Compound	Symmetry	Case	Method	Remark	Result
NbGa(001) surface	I4₁/amd, tetragonal	film thickness 4.9 Å	DFT (r2SCAN)	-	density of electronic states g(E) within roughly 0.2 eV on either side of the Fermi level 0.335 states/eV per atom
Nb₅Se₄(110) surface	I4/m, tetragonal	film thickness 7.0 Å	DFT (r2SCAN)	doubtful: the average over energy may be far from the value at the Fermi level itself, and can even change the other way	density of electronic states g(E) within roughly 0.2 eV on either side of the Fermi level 0.715 states/eV per atom
AuCu₅Sn₆(112̄0) surface	P3̄1m, trigonal	film thickness 3.6 Å	hybrid DFT (HSE06)	doubtful	density of electronic states g(E) within roughly 0.2 eV on either side of the Fermi level 0.358 states/eV per atom
ScZn2	P6/mmm	(11-20) surface, 10.7 Å film	TASK	-	density of electronic states g(E) within roughly 0.2 eV on either side of the Fermi level 0.755 states/eV per atom
NpAs(001) surface	Fm3̄m, cubic	film thickness 14.3 Å	optPBE-vdW	doubtful: the cell isn't fully relaxed	density of electronic states g(E) within roughly 0.2 eV on either side of the Fermi level 2.695 states/eV per atom; spin polarization near the Fermi level 93.38 %; maximum site-projected spin moment 3.770 μ_B
Sc3Te4	C2/m	(110) surface, 7.8 Å film	DFT-LDA	-	density of electronic states g(E) within roughly 0.2 eV on either side of the Fermi level 0.688 states/eV per atom
ordered Mg₀.₅Zn₀.₅Sc(110) surface	P4mm, tetragonal	film thickness 4.4 Å	DFT (PBEsol)	-	density of electronic states g(E) within roughly 0.2 eV on either side of the Fermi level 1.303 states/eV per atom
Sc₃Rh(100) surface	Pnma, orthorhombic	film thickness 9.8 Å	DFT (r2SCAN)	-	density of electronic states g(E) within roughly 0.2 eV on either side of the Fermi level 1.457 states/eV per atom
V₈N(100) surface	P4₂/mnm, tetragonal	film thickness 17.2 Å	DFT (PBEsol)	-	density of electronic states g(E) within roughly 0.2 eV on either side of the Fermi level 1.051 states/eV per atom
RhCo₄Ga₅(110) surface	P4/mmm, tetragonal	film thickness 4.1 Å	PBEsol+SOC	-	density of electronic states g(E) within roughly 0.2 eV on either side of the Fermi level 1.389 states/eV per atom; maximum site-projected spin moment 0.845 μ_B; maximum magnitude of the site-projected orbital moment 0.050 μ_B
Ca3NiIn3Ge2	P-62m	-	DFT (PBEsol)	-	density of electronic states g(E) within roughly 0.2 eV on either side of the Fermi level 0.277 states/eV per atom; G_VRH 42.05 GPa; Young's modulus (Voigt–Reuss–Hill average) 102.7 GPa; elastic stiffness constant C11 111.5 GPa; elastic stiffness constant C12 34.75 GPa; elastic stiffness constant C13 40.54 GPa
MgAgCuIn(110) surface	F4̄3m, cubic	film thickness 6.9 Å	DFT (PBEsol)	doubtful	density of electronic states g(E) within roughly 0.2 eV on either side of the Fermi level 0.334 states/eV per atom
SrPdAl₃	I4mm, tetragonal	-	optB86b-vdW	-	density of electronic states g(E) within roughly 0.2 eV on either side of the Fermi level 0.456 states/eV per atom
Rh3Cu	P-6m2	(11-20) surface, 4.0 Å film	r2SCAN+SOC	-	density of electronic states g(E) within roughly 0.2 eV on either side of the Fermi level 1.343 states/eV per atom
ZrTa₅Mo₆(001) surface	Immm, orthorhombic	film thickness 6.8 Å	r2SCAN+D3(BJ)+SOC	-	density of electronic states g(E) within roughly 0.2 eV on either side of the Fermi level 1.015 states/eV per atom
ordered YGa₀.₂Al₀.₈(110) surface	P4/mmm, tetragonal	film thickness 7.5 Å	DFT-LDA	-	density of electronic states g(E) within roughly 0.2 eV on either side of the Fermi level 1.102 states/eV per atom